Nb7Ni (R-3m)
functional: DFT (LDA)
mean density of states in a window of roughly ±0.4 eV centred on EF: 0.995 states/eV per atom

cubic K2SnCl6 (Fm-3m), +2% biaxial strain in the (001) plane, other dimensions held
functional: DFT (r2SCAN)
strain energy: 1.585 meV/atom
mean biaxial stress (tension positive): 0.634 GPa

CaLaCu2Pb2 (P-3m1)
functional: HISS
mean density of states in a window of roughly ±0.2 eV centred on EF: 0.347 states/eV per atom

Co2Pd3Fe intermetallic (Pmm2, #25), uniaxial ε_[001] = -1.5%, ε⊥ = 0
functional: DFT (r2SCAN)
mean density of states in a window of roughly ±0.2 eV centred on EF: 0.786 states/eV per atom
electron spin polarization in an energy window around EF: -68.91 %
largest local spin magnetic moment μ_spin: 3.232 Bohr magnetons

SnP (tin phosphide) (P-3m1, #164)
functional: r2SCAN+D3(BJ)
arithmetic mean of the Voigt and Reuss shear moduli: 25.71 GPa
Young's modulus (Voigt–Reuss–Hill average): 62.11 GPa
elastic constant C11: 115.8 GPa
elastic constant C12: 30.84 GPa
elastic constant C13: 21.55 GPa
elastic constant C33: 26.13 GPa

Ca2Pt2Al intermetallic (Immm, #71)
functional: BLYP
mean atomic volume: 22.4 Å^3/atom

BaY2FeO6 (barium yttrium iron oxide) (R-3, #148)
functional: DFT (r2SCAN)
remark: doubtful
net magnetization: 0.40 μB/atom

Zr3GaN (Cmcm), +1% uniaxial strain along [001]
functional: AM05
mean density of states in a window of roughly ±0.2 eV centred on EF: 0.594 states/eV per atom